First-principles data

intermediate in the aqueous cleavage of the Si-O bond of Si(CH3)3-OSiH3 (a cluster model of a low-k organosilicate) by NH2OH (by its O), 3 further explicit waters, etchant at 1 mol/L, associative path; at this point: adduct
functional: B3LYP-D4/C-PCM
d(Si–O) for the bond to the leaving group: 1.821 Å